DFT results

Formula & Space group & Case & Theory & Valence band maximum below the vacuum level [eV] \\
\hline
RuP4 & P41212 & (112) surface & r2SCAN & 5.19 \\